{"compound": "Sr2ScSbO6", "space_group": "P21/c", "method": "r²SCAN+rVV10", "calculated band gap [eV]": 4.6}
{"compound": "K3Ba2CaBi3", "space_group": "#44", "method": "DFT-HSE06", "calculated band gap [eV]": 1.2}